DFT results

* cubic BaPbSO6 (#216): AM05 (remark: doubtful: the average over energy may be far from the value at the Fermi level itself, and can even change the other way) near-Fermi-level density of states (DOS, window half-width ≈ 0.4 eV) 0.797 states/eV per atom
* rhombohedral Hf2Zr2C3N (#166), point defect Mo_Hf, 1/8 substitution: DFT-r2SCAN near-Fermi-level density of states (DOS, window half-width ≈ 0.4 eV) 0.228 states/eV per atom